{"formula": "Sc5Co4Pd", "sg": "P4/mmm", "xc": "r²SCAN", "volume [Å³ per atom]": 15.5}
{"formula": "IrPt6Ag3", "sg": "P3m1", "xc": "r²SCAN", "formation energy [eV per atom]": 0.04}
{"formula": "MgCdCu3Sn", "sg": "P6_3mc", "xc": "r²SCAN+rVV10", "density of states within about 0.4 eV of the Fermi level [states/eV per atom]": 0.214}
{"formula": "ordered TiSe1.5Te0.5", "sg": "P-6m2", "case": "-1.2% uniaxial strain parallel to [0001]", "xc": "HSE06+D3(BJ)", "calculated band gap [eV]": 0.00}